Simulation summary

r²SCANh predicts that beta-Ga2Se3 in Cc has a theoretical band gap of 2.21 eV. In the lab, Ga2Se3 (Cc) shows a band gap of 1.98 eV (β, 300 K, indirect, optical absorption).
r²SCAN+rVV10 gives wurtzite beryllium selenide in P6$_3$mc a volume of 17.1 Å³ per atom.
r2SCAN predicts that rhombohedral HfTiCrMn$_3$ intermetallic in R3m has a bulk modulus of 84 GPa.
r2SCAN predicts that Sr2Ga2Ta2O9 in P-3m1 has a density of 7.27 g/cm³, an energy above competing phases of 121 meV/atom and a cohesive energy of 6.15 eV/atom.
r2SCAN gives cubic titanium nitride (Ti$_8$N) in Fm$\bar{3}$m a bulk modulus of 120 GPa.
derived from the RPA on the spins' coupling (on r²SCAN+U's orbitals) predicts that spinel MnFe2O4 in Fd-3m has a lead of the best antiparallel order over parallel spins by the RPA of 168 meV per magnetic atom.
r2SCAN predicts that tetragonal Cl4 F5 K1 in I4/m has a theoretical band gap of 2.66 eV.
r2SCAN predicts that VTcO4 in I41md (remark: not an altermagnet) has a spin polarisation of a current along its best direction of 0.00 %, a largest altermagnetic splitting of 0.00 eV and a mean altermagnetic splitting of 0.000 eV.
r2SCAN predicts that the (310) surface plane of orthorhombic ruthenium osmium oxide (RuOs$_2$O$_6$) in Pnnm has a surface energy of 1.52 J/m².
r²SCAN+rVV10 predicts that rhombohedral cobalt monocarbide in R$\bar{3}$m has a density of 5.71 g/cm³, an energy above competing phases of 197 meV/atom, a cohesive energy of 6.15 eV/atom and a states at Fermi level of 0.22 per eV per atom.
r2SCAN predicts that hexagonal aluminum niobium oxide (Al$_2$NbO$_5$) in P6$_3$/mmc has a density of 4.07 g/cm³, an energy above competing phases of 307 meV/atom, a cohesive energy of 6.29 eV/atom and a states at Fermi level of 0.22 per eV per atom.
r2SCAN predicts that cubic TiFeRhSn intermetallic in F$\bar{4}$3m has a largest atomic moment of 2.20 μB, a magnetisation of 0.00 T, a size of the spin polarisation at Fermi level of 0.00 % and a lead of parallel spins over the best other order of -129 meV per magnetic atom.
r²SCAN+rVV10 predicts that IrPtSnSiSb in P21 has a net moment of 0.00 μB per atom.
r2SCAN predicts that hexagonal potassium iron telluride (K$_4$FeTe$_3$) in P$\bar{6}$m2 has a largest atomic moment of 3.31 μB, a magnetisation of 0.00 T and a lead of parallel spins over the best other order of -13 meV per magnetic atom.
r2SCAN gives triclinic titanium zinc silicide (Ti$_2$Zn$_3$Si) in P$\bar{1}$ an energy of formation of -0.38 eV per atom.
r2SCAN predicts that rhombohedral chromium tantalum nitride (CrTaN$_2$) in R$\bar{3}$m has a shear modulus of 126 GPa and a Young's modulus of 332 GPa.